Computed values

compound & space group & system & expt. & functional & remark & result \\
\hline
CdI2-type FeI$_2$ & - & - & - & PW91 & - & magnetization M 1.33 μB/atom \\
Bi2Te3 & R-3m & - & highest zone-centre phonon 134 cm⁻¹ (single crystal, 298 K, A1g Raman mode, bulk, Raman spectroscopy) & PBE+D3(BJ) & without LO-TO splitting & top zone-centre optical mode 141 cm^-1 \\
perovskite KNiF$_3$ & - & under biaxial strain of -0.8% in the (001) plane & - & RPBE & doubtful & mean atomic volume 13.7 Å³/atom \\
ZrPtS$_4$ & No. 10 & - & - & PBE+D3(BJ) & - & crystal density 5.829 g/cm^3; average nearest-neighbour interatomic distance 2.449 Å; unit-cell parameter a 5.625 Å; unit-cell edge length b 3.609 Å; c-axis length 5.825 Å; β angle of the conventional unit cell 92.92 ° \\
Sc2Nb2AuAg & P1 & Cm order & - & GGA-PBE & - & mean atomic volume 19.3 Å³/atom \\
RuIr2Co3 & P3m1 & - & - & LAK & - & calculated VBM–CBM gap 0.00 eV \\
PtP2 & C2/c & - & - & r²SCAN & - & frequency of the lowest Γ-point optical mode (negative values denote imaginary frequencies) 103.1 cm^-1 \\
TaNbO$_5$ & No. 31 & under biaxial strain of -3% in the (001) plane & - & DFT-LDA & - & m$_h$* (harmonic average over directions) 2.160 mₑ; half-trace of the in-plane stress tensor (compression negative) -11.56 GPa \\
Zn$_2$SSe & No. 166 & - & - & PET-OMat-S (machine-learned potential) & - & enthalpy of formation -0.44 eV per atom \\
Mn$_3$OF$_5$ & No. 12 & - & - & PBE+U & - & largest atomic spin magnetic moment 4.690 μ_B \\
Ge3C & P63mc & +2.25% biaxial strain in the (0001) plane, other dimensions held & - & optB88-vdW & - & electronic density of states near the Fermi level (within about 0.2 eV) 0.146 states/eV per atom \\
CuNi3 & Pm-3m & at 8 GPa & - & MACE-MPA-0 (machine-learned potential) & - & frequency of the lowest Γ-point optical mode (negative values denote imaginary frequencies) 192.9 cm^-1 \\